Calculated properties

1. transition state of the gas-phase ligand exchange Pt(CH3)2(cod) + SiH2Cl2 → PtH(CH3)(cod) + SiHCl2CH3, singlet path, step 2 of 2; cod: 1,5-cyclooctadiene: ωB97X-D3(BJ) Si-C distance (bond that the reaction forms) 2.08 Å, Si-C Mayer bond order (bond that the reaction forms) 0.78
2. bare Ir(111) surface, band of the symmetric C-H stretch of CH3 bonded to C (2 modes per cell) at the reacting site after the step ZnEt* → Zn* + Et* (earlier: ZnEt2 dissociates at its bond to Et), 1.0 nm² cell: PBEsol (remark: the product may have lower forms) mean length of the stretching bonds 1.111 Å
3. bare (110) facet of RuO2, etch step XeF2(g) → 2 F (each on 1 Ru) + Xe (near the surface, with no covalent bond to it) (XeF2 breaking its Xe-F bond), 1.18 nm² cell: r²SCAN+rVV10 (remark: not checked against measurements; no saddle was found; r2SCAN+rVV10's magnetism here may be an artefact) activation barrier (from the start of the path) 0.00 eV
4. amorphous oxide with a metal composition of In:Ga:Zn = 5:1:6, O atom (neighbours In at 2.05 Å (which has 5 O), In at 2.07 Å (6 O), In at 2.08 Å (5 O)), defect-free, quenched sample 5, 1 eV broadening, energy scale calibrated to ZnO's measured peak: r²SCAN with half a core hole (remark: not checked against measurements; a learned potential made the glass) peak cross-section of the O K-edge absorption (1st of 4 peaks) 0.87 Mb, peak cross-section of the O K-edge absorption (2nd of 4 peaks) 0.86 Mb, peak cross-section of the O K-edge absorption (3rd of 4 peaks) 0.77 Mb, peak cross-section of the O K-edge absorption (4th of 4 peaks) 0.84 Mb